First-principles data

formula & case & functional & remark & result \\
\hline
a-SiO$_{2}$ (4.1 OH/nm²) & reaction imidazole → N2C3H3* + H* (by N-H scission, opening one of the surface's Si-O bonds), A = 1.45 nm² per cell & r2SCAN+rVV10 & one patch of a glass that a learned potential made; the slab has a lower form & atoms-in-molecules (AIM) charge of the reacting Si atom at the transition state 3.33 e; atoms-in-molecules (AIM) charge of the reacting O atom at the transition state -1.56 e; atoms-in-molecules (AIM) charge of the reacting H atom at the transition state 0.58 e \\
amorphous Si$_{3}$N$_{4}$, surface groups: 4.3 NH$_{2}$/nm² + 4.3 NH/nm² & reaction MoO2Br2 → MoO2Br2* (in which the surface's Si-N bond parts) at a full inhibitor layer of acetic acid (bound by AcOH + NH2* → C2H3O2* + NH3; 4.3 per nm²), less one molecule per cell,, A = 1.16 nm² per cell & r2SCAN+rVV10 & one patch of a glass that a learned potential made; the slab has a lower form & atoms-in-molecules (AIM) charge of the reacting Si atom at the transition state 3.20 e; atoms-in-molecules (AIM) charge of the reacting N atom at the transition state -1.72 e; atoms-in-molecules (AIM) charge of the reacting Mo atom at the transition state 2.40 e; atoms-in-molecules (AIM) charge of the reacting O atom at the transition state -1.17 e \\